{"formula": "Y5SiSe5", "sg": "P-1", "case": "neutral Se interstitial, 33-atom cell", "xc": "HISS", "density of states N(E) averaged over approximately EF ± 0.4 eV [states/eV per atom]": 0.202}
{"formula": "IrIn2O6", "sg": "Pnnm", "case": "neutral oxygen vacancy (VO) (next to 1 Ir), supercell size: 36 atoms", "xc": "DFT (PBEsol)", "density of states N(E) averaged over approximately EF ± 0.4 eV [states/eV per atom]": 0.556}
{"formula": "YCo2In", "sg": "Pmma", "case": "silver-for-indium substitution (AgIn), 1 of 8 replaced", "xc": "DFT (PBEsol)", "remark": "doubtful", "M_tot per cell [μ_B]": 18.13}
{"formula": "Cd3S2Te", "sg": "P6_3mc", "xc": "DFT (LDA)", "remark": "doubtful: it includes the strain energy of another functional's geometry", "E_form [eV atom⁻¹]": -0.51}
{"formula": "BaMoF6", "case": "thin (11-20)-oriented layer, ~11 Å thick, indexed on the ordered crystal's axes, outermost F replaced by H", "xc": "hybrid DFT (HSE06)", "calculated band gap [eV]": 1.19}
{"formula": "SnZnCrSe4", "sg": "Imma", "case": "lead-for-tin substitution (PbSn), 1 of 4 replaced", "xc": "hybrid DFT (HSE06)", "remark": "doubtful: the cells may be in different spin or electronic states, so their differences needn't come from the stated change", "density of states N(E) averaged over approximately EF ± 0.4 eV [states/eV per atom]": 0.188, "electron spin polarization in an energy window around EF [%]": 57.29, "M_tot per cell [μ_B]": 11.98, "largest on-site spin moment [μ_B]": 3.244}
{"formula": "Na2TaBiO6", "sg": "R3", "case": "titanium-for-bismuth substitution (TiBi), 1 of 4 replaced", "xc": "DFT (r2SCAN)", "calculated largest energy gap near the Fermi level [eV]": 1.365, "calculated electronic gap between occupied and empty levels [eV]": 0.000}
{"formula": "FeCo3Ga4", "sg": "P4/mmm", "xc": "DFT (r2SCAN)", "remark": "doubtful", "volume [Å³ per atom]": 12.0}
{"formula": "FeRh5Ga4(110) surface", "sg": "P4/mmm", "case": "8.4 Å slab", "xc": "DFT (r2SCAN)", "average nearest-neighbor distance [angstrom]": 2.541, "extent of the slab's atomic coordinates along the surface normal [angstrom]": 6.728, "minimum atomic pair distance r_min [angstrom]": 2.490}
{"formula": "Al2AsBi", "sg": "I-42d", "xc": "DFT (PBEsol)", "E_form [eV atom⁻¹]": -0.14}
{"formula": "Zr6InC", "sg": "R-3", "case": "(11-20) surface, 4.3 Å film", "xc": "r²SCAN+SOC", "calculated band gap [eV]": 0.00}
{"formula": "full-Heusler Ba2AuSb(110) surface", "case": "14.3 Å slab", "xc": "TASK", "valence band maximum below the vacuum level [eV]": 2.84}
{"formula": "Ge4SSe2Te", "sg": "Pm", "case": "atomically thin sheet, number of layers: 1", "xc": "DFT (LDA)", "remark": "doubtful: it includes the strain energy of another functional's geometry", "E_form [eV atom⁻¹]": -0.07}
{"formula": "Hf5Ga2N3", "sg": "R-3m", "case": "neutral gallium-on-nitrogen antisite (GaN) (site 1 of 2), supercell size: 40 atoms", "xc": "DFT (r2SCAN)", "density of states N(E) averaged over approximately EF ± 0.4 eV [states/eV per atom]": 0.335}
{"formula": "Ba2HgAsSb", "sg": "P-1", "case": "neutral Ba vacancy (3-fold site), 30-atom cell", "xc": "DFT (r2SCAN)", "average outward relaxation of the first-neighbor shell around the defect [angstrom]": 0.027, "maximum host-atom displacement Δr_max [angstrom]": 0.193}
{"formula": "CsRb3Sr4Sb4", "sg": "I4mm", "xc": "DFT (r2SCAN)", "calculated band gap [eV]": 1.63}
{"formula": "Mg4Pt2InAl", "sg": "P-6m2", "case": "cadmium-for-indium substitution (CdIn), 1 of 4 replaced", "xc": "vdW-DF", "remark": "doubtful: it includes the strain energy of another functional's geometry", "substitution energy [eV]": 0.17}
{"formula": "Hf5RuRh4", "case": "thin (110)-oriented layer, ca. 9 Å thick, outermost rhodium exchanged for cobalt", "xc": "hybrid DFT (HSE06)", "work function [eV]": 4.03}
{"formula": "Ba2MnNiAs2N", "sg": "P1", "xc": "DFT (PBEsol)", "volume [Å³ per atom]": 20.3}
{"formula": "SnPtO4(010) surface", "sg": "Cmmm", "case": "13.2 Å slab", "xc": "HISS+SOC", "calculated band gap [eV]": 1.42}
{"formula": "RhCu7", "sg": "Fm-3m", "case": "neutral carbon at an interstitial site (C_{i}), supercell size: 32 atoms", "xc": "DFT (r2SCAN)", "density of states N(E) averaged over approximately EF ± 0.4 eV [states/eV per atom]": 0.358}
{"formula": "YNb2Ru3", "sg": "P4/mmm", "xc": "r²SCAN+SOC", "remark": "doubtful: it includes the strain energy of another functional's geometry", "E_form [eV atom⁻¹]": -0.35}
{"formula": "Ti2NbCN2(110) surface", "sg": "I4mm", "case": "4.3 Å slab", "xc": "DFT (PBEsol)", "work function [eV]": 3.00}
{"formula": "ScInSe2(11-20) surface", "sg": "R-3m", "case": "9.6 Å slab", "xc": "hybrid DFT (HSE06)", "CBM depth below vacuum [eV]": 3.24}
{"formula": "ZrSn4S10", "sg": "C2/m", "xc": "PET-OMAD-S+D3(BJ) (machine-learned potential)", "modulus of rigidity (Hill average) [GPa]": 25.95, "E_Hill [GPa]": 64.93, "Poisson's ratio (Voigt–Reuss–Hill average)": 0.251}
{"formula": "Pd2GeSi(110) surface", "sg": "P4mm", "case": "4.8 Å slab", "xc": "HISS", "calculated band gap [eV]": 0.00}
{"formula": "MgRhSi2", "sg": "Cmcm", "case": "neutral rhodium-on-silicon antisite (RhSi), supercell size: 32 atoms", "xc": "TM", "density of states N(E) averaged over approximately EF ± 0.4 eV [states/eV per atom]": 0.326}
{"formula": "TiTa5Pt2", "sg": "P-4m2", "xc": "DFT (PBEsol)", "E_form [eV atom⁻¹]": -0.50}
{"formula": "Hf2RuSi2", "sg": "C2/m", "case": "neutral Hf vacancy (16-fold site), 30-atom cell, from the pure elements", "xc": "DFT (PBEsol)", "ΔEf [eV]": 3.96}
{"formula": "AlMgZnSbO6", "sg": "R3", "xc": "DFT (r2SCAN)", "reciprocal of the direction-averaged inverse hole effective mass [m_e]": 1.998, "energy relative to the composition-weighted average of AlZn2SbO6 and AlMg2SbO6 in their R3 forms [meV per atom]": 3.169}
{"formula": "CsKTeSe", "sg": "P3m1", "xc": "DFT (PBEsol)", "K0 [GPa]": 14}
{"formula": "Zr4GeC2As(11-20) surface", "sg": "P-6m2", "case": "6.7 Å slab", "xc": "HSE03", "remark": "doubtful: it includes the strain energy of another functional's geometry", "surface energy per unit area [J/m²]": 2.03}